Computed values

Compound  Space group  System  Functional  Remark  Result
Sr<sub>5</sub>Ge<sub>3</sub>  I4/mcm  -  GGA-PBE  -  calculated density 4.10 g/cm³; decomposition energy ΔE<sub>d</sub> (compound minus competing phases) 3 meV per atom; cohesive energy per atom 2.96 eV atom⁻¹; density of states at the Fermi level 0.37 per eV per atom
K2PdBr5  P4/mmm  -  HSEsol  -  mean atomic volume 33.2 Å^3/atom
AlAsO<sub>3</sub>  Pnma  -  HSE  -  calculated minimum direct band gap 4.96 eV
Sc2Hf5O13  P1  -  r²SCAN  -  mean atomic volume 11.3 Å^3/atom
GaAlO<sub>3</sub>  R3c  -  r²SCAN  -  calculated density 5.32 g/cm³; decomposition energy ΔE<sub>d</sub> (compound minus competing phases) 14 meV per atom; cohesive energy per atom 5.67 eV atom⁻¹
MgMnTe<sub>2</sub>  Imm2  -  a study of an altermagnet's splitting in HSE06 (with r2SCAN+rVV10's k-mesh correction)  from a coarse k-mesh  average altermagnetic spin splitting (HSE06) 0.112 eV
TiNiCu  I4mm  -  GGA-PBE  -  mean atomic volume 13.0 Å^3/atom
KCrCl<sub>3</sub>  Pnma  -  GGA-PBE  -  largest local moment 3.38 μ_B; J<sub>s</sub> 0.00 T; lowest energy among non-FM spin configurations, referenced to FM -11 meV per magnetic atom
MgAuGa  P6<sub>3</sub>/mmc  -  GGA-PBE  -  rigidity modulus 21 GPa; E 57 GPa
Sb2O5  C2/c  no spin  r2SCAN+U  -  bulk elastic modulus 151 GPa
V2O3F4  Cc  -  r2SCAN+U  -  calculated density 2.76 g/cm³; decomposition energy ΔE<sub>d</sub> (compound minus competing phases) 41 meV per atom
Li<sub>2</sub>UN<sub>2</sub>  P-3m1  -  r²SCAN  -  calculated density 7.92 g/cm³; decomposition energy ΔE<sub>d</sub> (compound minus competing phases) 42 meV per atom; cohesive energy per atom 4.74 eV atom⁻¹; density of states at the Fermi level 0.20 per eV per atom
LiHfSe<sub>2</sub>  P3m1  -  r²SCAN  -  mean atomic volume 21.6 Å^3/atom
MnOF  P4<sub>1</sub>2<sub>1</sub>2  -  a learned potential, which relaxed it where DFT didn't  -  volume V from ML-potential-only geometry optimization 10.56 Å^3/atom; formation energy (MLIP relaxation, no DFT) -2.359 eV atom⁻¹; distance to the convex hull for the structure optimised solely with a machine-learnt potential 52 meV per atom
Ba<sub>2</sub>CuNbO<sub>6</sub>  I4/mmm  -  r²SCAN  -  calculated density 6.44 g/cm³; decomposition energy ΔE<sub>d</sub> (compound minus competing phases) 63 meV per atom; cohesive energy per atom 5.66 eV atom⁻¹; density of states at the Fermi level 0.12 per eV per atom
CrNb2O6  P42/mnm  -  r2SCAN+U+rVV10  -  net magnetic moment μ 0.00 μB per atom